Calculated properties

[r²SCAN] Cd6S5Se (space group Cm), neutral S vacancy (site 2 of 5), 36-atom cell, from the pure elements: formation energy = 3.01 eV
[N12] FeSb2O6 (space group P4_2/mnm, no. 136), (100)-oriented surface, d_slab = 4.7 Å: density of states within about 0.2 eV of the Fermi level = 0.205 states/eV per atom, spin polarisation near the Fermi level = -62.03 %, largest spin moment on one atom = 3.539 μB